Calculated properties

Crystal & Space group & Theory & Remark & ω_max(Γ) [1/cm] \\
\hline
Ti₄WN₅ & Immm & SevenNet-0 (machine-learned potential) & without LO-TO splitting & 541 \\